DFT results

Si–N bond scission by H3PO4 in water for the SiH3–NHSiH3 cluster model of H-rich SiN_x or polysilazane, 3 added explicit waters, c(etchant) = 1 mol/L, along the associative path
functional: LC-ωPBE-D3(BJ)/SMD//B3LYP-D4
remark: this method missed its lab check
Gibbs energy of the reactant complex relative to the separated reactants (25 °C): 30.2 kJ/mol
Gibbs energy of the intermediate relative to the separated reactants (adduct, 25 °C): -1.1 kJ/mol
Gibbs energy of the second transition state relative to the separated reactants (Si-N breaks, 25 °C): 11.6 kJ/mol
Gibbs energy of the product complex relative to the separated reactants (25 °C): -28.5 kJ/mol

Si–Si bond rupture by HF in an aqueous medium for silicon modeled as SiF3-SiF3, 3 added explicit waters, c(etchant) = 1 mol/L, along the associative path
functional: LC-ωPBE-D3(BJ)/SMD//B3LYP-D4
remark: this method missed its lab check
Gibbs energy of the reactant complex relative to the separated reactants (25 °C): 1.9 kJ/mol
Gibbs energy of the first transition state relative to the separated reactants (Si-F forms and H transfer, 25 °C): 4.5 kJ/mol
Gibbs energy of the first intermediate relative to the separated reactants (adduct, 25 °C): -32.0 kJ/mol
Gibbs energy of the second intermediate relative to the separated reactants (with the bond broken and a new group on the center, 25 °C): 34.9 kJ/mol
Gibbs energy of the product complex relative to the separated reactants (25 °C): -123.1 kJ/mol

breaking of the Ge-O bond in a cluster model of GeO2, Ge(OGeH3)2(OH)-OGeH3, by aqueous H2O2 along a pathway that preserves the latter's O-O bond, 3 added explicit waters, c(etchant) = 1 mol/L, along the associative path
functional: ωB97M-V/C-PCM//B3LYP-D4
remark: this method missed its lab check
Gibbs energy of the reactant complex relative to the separated reactants (25 °C): 28.8 kJ/mol
Gibbs energy of the first intermediate relative to the separated reactants (adduct, 25 °C): 63.9 kJ/mol
Gibbs energy of the second intermediate relative to the separated reactants (adduct, 25 °C): 35.0 kJ/mol
Gibbs energy of the third transition state relative to the separated reactants (Ge-O breaks, 25 °C): 45.9 kJ/mol
Gibbs energy of the product complex relative to the separated reactants (25 °C): 38.7 kJ/mol

HF attack on a SiH2(GeH3)-GeH3 cluster representing SiGe with Si–Ge bond rupture in aqueous medium, 6 added explicit waters, c(etchant) = 1 mol/L, along the associative path
functional: ωB97M-V/C-PCM//B3LYP-D4
remark: this method missed its lab check
Gibbs energy of the reactant complex relative to the separated reactants (25 °C): 43.6 kJ/mol
Gibbs energy of the first transition state relative to the separated reactants (Si-F forms, 25 °C): 87.2 kJ/mol
Gibbs energy of the first intermediate relative to the separated reactants (adduct, 25 °C): 82.3 kJ/mol
Gibbs energy of the second intermediate relative to the separated reactants (with the bond broken and a new group on the center, 25 °C): 98.6 kJ/mol
Gibbs energy of the product complex relative to the separated reactants (25 °C): -24.8 kJ/mol